Computed values

We ran r2SCAN meta-GGA on monoclinic ZnInGa (C2/m) and found that its resistivity times mean free path along worst axis is 13.8 ×10⁻¹⁶ Ω m².